First-principles data

crystal & system & functional & remark & result \\
\hline
the reaction BHOH* → BH* + OH* on Ru(0001) & - & optB88-vdW//rev-vdW-DF2 & not checked against measurements; a bond is so stretched that an adsorbate may be little more than its pieces & reaction energy (each species adsorbed separately) 0.87 eV \\
Mo (110), bare & reaction Mo(MeCp)(CO)2(NO) → O* + C8H7MoNO2* (Mo(MeCp)(CO)2(NO) = dicarbonyl(methylcyclopentadienyl)(nitrosyl)molybdenum), 1.12 nm² cell & r2SCAN+rVV10 & not checked against measurements & reaction energy (from the separated reactants to the adsorbed products, with the surface annealed) -10.72 eV \\